DFT results

Compound & Symmetry & Functional & Remark & Result \\
\hline
InGeRuO$_6$ & P$\bar{3}$1c & r2SCAN & - & shear modulus G 86 GPa; Young's modulus of elasticity 225 GPa \\
LaAlZrO5 & Pbam & r2SCAN & - & mass per unit volume 5.43 g/cm^3; energy above the lowest-energy combination of other phases 131 meV atom⁻¹; cohesive energy per atom 6.96 eV per atom \\
LiTaO2 & R3m & r2SCAN & - & ΔH$_f$ -2.6 eV per atom \\
Rh2TaSn & I4/mmm & r2SCAN & the magnetic order is undecided & maximum local magnetic moment 0.16 μ_B; spontaneous magnetization 0.08 T; magnitude of the spin polarization at the Fermi level 22 %; E(lowest non-FM order) − E(FM) 1 meV per magnetic atom \\
PdTe$_4$ & P$\bar{3}$m1 & r2SCAN+rVV10 & - & ΔH$_f$ -0.2 eV per atom \\
Zn$_3$Bi & P$\bar{3}$ & r2SCAN+rVV10 & - & mass per unit volume 8.05 g/cm^3; energy above the lowest-energy combination of other phases 80 meV atom⁻¹; cohesive energy per atom 1.82 eV per atom; Fermi-level density of states 0.26 per eV per atom \\
LiCrO$_3$(10$\bar{1}$0) surface & R3c & r2SCAN & - & surface energy per unit area 0.2 J/m² \\
Sc$_2$Re & Pm & r2SCAN & - & atomic volume 21 Å3/atom \\
La$_2$NiFeO$_6$ & P2$_1$/c & r2SCAN+U & - & ΔH$_f$ -2.7 eV per atom \\
Sr$_4$BiO$_7$ & P2$_1$ & r2SCAN & - & atomic volume 16 Å3/atom \\
Ac$_4$AgGeP$_3$ & R3m & r2SCAN+rVV10 & - & bulk modulus 68 GPa \\
InSi2Sb & I4/mmm & r2SCAN+rVV10 & - & magnetization M 0.0 Bohr magnetons per atom \\
NaBaWMoO$_6$ & F$\bar{4}$3m & r2SCAN+U & - & mass per unit volume 6.85 g/cm^3; energy above the lowest-energy combination of other phases 16 meV atom⁻¹ \\
Sr$_3$SnOSe$_4$ & Pnma & r2SCAN & - & magnetization M 0.0 Bohr magnetons per atom \\
InMo(BO3)2 & C2/c & r2SCAN & - & energy above the lowest-energy combination of other phases 31 meV atom⁻¹ \\
CaZrO & P4/nmm & r2SCAN & - & magnetization M 0.0 Bohr magnetons per atom \\